Computed values

aluminum substituting for indium together with added hydrogen near the amorphous HfO2/amorphous In2O3 interface, depth in a-In2O3 = 6.7 Å, relative to interface 1 / r²SCAN (remark: one site in one model; shallow levels aren't counted) / stable defect charge from VBM to CBM of amorphous In2O3: 1 e
elementary step CH3CCH* → CH3CC* + H* at the Al/Sc-terminated (111) surface of Al3Sc / optB88-vdW//rev-vdW-DF2 (remark: the same calculation in rev-vdW-DF2 missed its lab check) / forward activation barrier from the adsorbed reactant: 1.41 eV / ETS − E(gas-phase reactant): -0.83 eV